DFT results

B2GP-PLYP-D3(BJ)//ωB97X-D3(BJ) run on gas-phase dissociative electron attachment e⁻ + BH(NMe2) → B(NMe2) + H⁻ (remark: not checked against measurements) finished: thermochemical threshold at 0 K = 2.51 eV
scalar-relativistic PBE0 run on an isolated pair of neutral Hf and Ta atoms, lowest electronic state found, classical scattering by the repulsive part of the potential, by centre-of-mass energy (remark: not checked against measurements) finished: MTCS at 100 eV = 5.00 Å², MTCS at 300 eV = 3.39 Å², MTCS at 1000 eV = 2.07 Å², MTCS at 3000 eV = 1.24 Å²
r2SCAN meta-GGA run on substitutional chlorine impurity (Cl_O) in amorphous In-Ga-Zn-O of composition In:Ga:Zn = 4:2:3, EF at the conduction band edge, referenced to half the total energies of Cl2 and O2 (remark: a learned potential made the glass; not checked against measurements) finished: formation energy spread (1σ) over sites at charge +1 = 0.54 eV
transition-state theory on r²SCAN+rVV10 run on amorphous Ta2O5 with 4.7 OH per nm², MoO2Cl2 adsorbed on a full inhibitor layer of trimethoxy(propyl)silane (bound by Si(nPr)(OMe)3 + H* → SiC5H13O2* + CH4O; 1.6 per nm²), 1.27 nm² cell, gas at 10 Pa (remark: not checked against measurements; one patch of a glass that a learned potential made; the slab has a lower form; with estimated vibrations) finished: log₁₀ of the equilibrium fractional surface coverage of the undissociated molecule at 400 °C, reactions excluded = -6.6
PBEsol with spin–orbit coupling + Landauer transport run on Σ9 (552)/(-1-12) [1-10] asymmetric tilt boundary in an fcc iridium bicrystal (remark: the same calculation in r2SCAN missed its lab check) finished: RA product = 0.637 fΩ m², mean electron reflectance with the (552) grain as the incident side = 54.6 %, mean electron reflectance with the (-1-12) grain as the incident side = 54.9 %, Landauer conductance per unit area = 0.8589 ×10¹⁵ S/m²
transition-state theory on r²SCAN+rVV10 run on clean W(110) surface, pyrrole adsorbed, cell footprint 1.13 nm² finished: Ea(molecular desorption, 250 °C) in the Arrhenius rate law = 2.72 eV, log10(A_des / s⁻¹) for molecular desorption at 250 °C = 18.7, log10 of the first-order rate constant for molecular desorption in s⁻¹ at 150 °C = -13.8, log10 of the first-order rate constant for molecular desorption in s⁻¹ at 250 °C = -7.6, log10 of the first-order rate constant for molecular desorption in s⁻¹ at 350 °C = -3.4, log10 of the first-order rate constant for molecular desorption in s⁻¹ at 450 °C = -0.4
LAK on r²SCAN geometries run on InGaZnO4 in the amorphous phase, O atom (bonded to 2 In, 1 Ga and 1 Zn; 3.67 Å from the defect) at interstitial H (charge +1; as a hydroxyl; nearest metals Zn at 2.3 Å, In at 2.5 Å, Zn at 2.6 Å, Ga at 2.6 Å and Zn at 2.8 Å) (remark: such values missed their lab check; a learned potential made the glass) finished: ¹⁷O quadrupole coupling constant (C_Q) = 3.24 MHz
HSE06 hybrid DFT run on GaN, point defect Ti(i), charge +1, spin 3/2, about C3v symmetry, nucleus: Ga with 4 N at 1.84 to 2.05 Å and 1 Ti at 2.34 Å, 2.34 Å from the atom with the most spin, mean of 3 alike (remark: the ground state is unsure; the isotropic part lacks core polarization) finished: ⁶⁹Ga principal hyperfine coupling constant (smallest in magnitude) = 45.9 MHz, middle principal value of A(⁶⁹Ga) by magnitude = 46.2 MHz, ⁶⁹Ga A-tensor eigenvalue of largest magnitude = 65.5 MHz
HSE06 on r²SCAN+rVV10 geometries run on tetragonal P42/nmc HfO2 with Co substituting 6.25% of the cation sites and charge-compensating vacancies on 3.12% of the O sites, σ = 0, single SQS configuration, Hf30Co2O62 (remark: not checked against measurements; the tetragonal cell is distorted, and is tetragonal only on average) finished: calculated band-gap energy (counting any defect levels) = 4.8 eV
r²SCAN on HSE06 geometries run on monoclinic HfZrO4 (Pc, #7), nearest-neighbor V(O)–Al(Hf) pair, polar orthorhombic phase, Hf and Zr in alternate (001) planes, charge 0, spin 1/2, on the O site with 2 Hf and 2 Zr at a mean 2.19 Å, about C1 symmetry, nucleus: Zr with 6 O at 2.03 to 2.26 Å, 3.52 Å from the atom with the most spin (remark: hardly checked against measurements for such a metal; much of the isotropic part may be the PAW potential's error; the isotropic part is numerically unsure by about 3 MHz; the orbital term is left out, and may be large; the isotropic part lacks core polarization; in a test radical the isotropic part was over 25% off the all-electron value) finished: a_iso(⁹¹Zr) = -55.7 MHz
HSE06 hybrid DFT run on sinoite (Si2N2O), nearest-neighbor H(i)–V(O) pair, charge -2, spin 1/2, about C1 symmetry, nucleus: Si with 1 H at 1.56 Å, 3 N at 1.89 to 2.03 Å and 1 Si at 2.29 Å, with the most spin (remark: the isotropic part lacks core polarization) finished: ²⁹Si A-tensor principal component of least magnitude = -56.0 MHz, ²⁹Si A-tensor principal component of second-largest magnitude = -58.4 MHz, ²⁹Si principal hyperfine coupling constant of largest magnitude = -135 MHz
r²SCAN+rVV10//rev-vdW-DF2 run on scission of surface-bound CH2C(C)CH into surface-bound CH2CC and CH on Ru(10-11) (remark: not checked against measurements) finished: reaction energy relative to isolated adsorbed species, without coadsorbate interactions = -0.95 eV
r²SCAN+rVV10//rev-vdW-DF2 run on formation of SiH3SiH2SiH2* and HBr* from Si3H8* and Br* on the Si-terminated (021) surface of C49-TiSi2 (lattice constants a < c < b) (remark: the same calculation in rev-vdW-DF2 missed its lab check; an adsorbate has partly split) finished: activation energy relative to the separately adsorbed reactants = 1.48 eV
LAK + Boltzmann transport with a constant mean free path run on tetragonal LaOsGe3 (I4mm, #107), r²SCAN geometry (remark: the same calculation in r2SCAN missed its lab check) finished: single-band carrier concentration at 295 K from the absolute value of the mean RH = 9.93 ×10²² cm⁻³, Hall mobility at 295 K divided by the mean free path in nm = 0.319 cm2/V·s
DFT (PBEsol) run on Σ9 (114)[1-10] symmetric tilt grain boundary in fluorite CoSi2 (remark: not checked against measurements; may include another fault beside the boundary; a lower structure may exist) finished: interfacial work of separation = 3.52 J/m^2
LAK with a full core hole on r²SCAN geometries run on In2O3 in the amorphous phase, random O atom, free of defects (remark: such values missed their lab check; a learned potential made the glass) finished: mean of 32 site-resolved O K-edge NEXAFS onsets (threshold of 0.25 Mb, spectra broadened by 1 eV and calibrated to the experimental peak of ZnO) = 531.48 eV, photon energy at which the O K-edge absorption cross-section rises to 0.25 Mb (lowest of 32 sites, 1 eV broadening, calibrated on the experimental ZnO peak) = 530.98 eV, O K-edge XANES onset energy (maximum across 32 sites, 0.25 Mb cross-section criterion, 1 eV broadening, energy scale aligned with the measured ZnO peak) = 531.94 eV, 1σ dispersion in the onset position of the oxygen K absorption edge over 32 sites = 0.29 eV, O K-edge onset for O bonded to 3 In (σ = 0.25 Mb, 1 eV broadening, calibrated to expt. ZnO peak, avg. of 13 sites) = 531.24 eV, O K-edge onset for O bonded to 4 In (σ = 0.25 Mb, 1 eV broadening, calibrated to expt. ZnO peak, avg. of 19 sites) = 531.64 eV